Calculated properties

DFT-r2SCAN gives SrYAgTe3 (space group Pnma) a calculated least direct gap of 1.17 eV.
r2SCAN+rVV10 gives monoclinic HgIn4Te3 (space group P2/c) a shear modulus of 12 GPa and a Young's modulus of 34 GPa.
r2SCAN+rVV10 gives S incorporated on the Cl sublattice in trigonal Rb2TlAs2Cl9 (space group P-3m1) a room-temperature width of the acceptor's emission band of 0.46 eV.
r2SCAN+U predicts that orthorhombic Cu17Mg7O24 (space group Pmm2) has a largest atomic moment of 0.71 μB, a magnetisation of 0.02 T and a lead of parallel spins over the best other order of -79 meV per magnetic atom.
DFT-HSE06 predicts that cubic TlAg3Al4O12 (space group Im-3) has a calculated least direct gap of 2.45 eV.
DFT-r2SCAN predicts that tetragonal Ti4In2N (space group I41/amd) has a formation energy of -0.78 eV per atom.
DFT-HSE06 predicts that rhombohedral BaCa4Te5 (space group R-3m) has a calculated least direct gap of 3.01 eV and a calculated band gap with spin-orbit coupling of 1.82 eV.
r2SCAN+U predicts that orthorhombic magnesium aluminate (space group Imma) has a calculated least direct gap of 5.65 eV.